Simulation summary

[r2SCAN meta-GGA] La2Ni4GeP3 in P4mm: r²SCAN fraction of the positive part of CTE(300 K) compensated by modes with γi < 0 = 0.00 %, r2SCAN full-QHA average linear CTE at 300 K = 33.6 10⁻⁶/K
[r2SCAN meta-GGA] Ba3Nb16O23 in Cmmm: r²SCAN fraction of the positive part of CTE(300 K) compensated by modes with γi < 0 = 0.00 %, r2SCAN full-QHA average linear CTE at 300 K = 7.0 10⁻⁶/K, average αK_T from 300 to 1000 K calculated with r²SCAN = 4.39 MPa/K
[r2SCAN meta-GGA] FeCuAl in P4/nmm: r²SCAN fraction of the positive part of CTE(300 K) compensated by modes with γi < 0 = 0.00 %, r2SCAN full-QHA average linear CTE at 300 K = 14.6 10⁻⁶/K, absolute deviation of the average CLTE at 300 K from 21 × 10⁻⁶/K, calculated with r²SCAN = 7.4 10⁻⁶/K
[r2SCAN meta-GGA] NiSi2 in Fm-3m: r²SCAN fraction of the positive part of CTE(300 K) compensated by modes with γi < 0 = 0.00 %, r2SCAN full-QHA average linear CTE at 300 K = 10.3 10⁻⁶/K; vs lab value: linear thermal expansion coefficient = 12.06 10⁻⁶/K